DFT results

Crystal & Space group & Case & Method & Remark & Average electron effective mass [m_e] \\
\hline
LaNa$_2$SbS$_4$ & P2/m & - & DFT (r2SCAN) & doubtful & 0.40 \\
CrFrSe$_2$ & R3m & - & revTPSS & - & 0.41 \\
PdSe6I2 & P-1 & - & EV93 & doubtful & 0.78 \\
GaAlS$_2$Se & Cc & - & WC & - & 0.30 \\
ordered Ga$_{0.8}$Al$_{0.2}$Sb & I$\bar{4}$m2 & - & DFT (r2SCAN) & - & 0.04 \\
SnCs$_2$Br$_4$I$_2$ & I4/mmm & - & HISS & - & 0.41 \\
RbSrSb & P4/nmm & - & AK13 & doubtful & 1.54 \\
ordered Hg$_{0.2}$Zn$_{0.8}$S$_{0.2}$Te$_{0.8}$ & Imm2 & - & DFT (PBEsol) & - & 0.07 \\
ZrSSe & P2/m & 2D form, 4 layers & HISS & - & 0.42 \\
Ta$_3$Ba$_4$NaO$_{12}$ & Im$\bar{3}$m & - & DFT (r2SCAN) & - & 0.83 \\
ordered Hf$_{0.6}$Zr$_{0.4}$SSe & Cm & 2D form, 1 layer & DFT (LDA) & doubtful & 0.38 \\
ordered In$_{0.5}$Al$_{0.5}$Se & Pmn2$_1$ & - & AM05 & - & 0.26 \\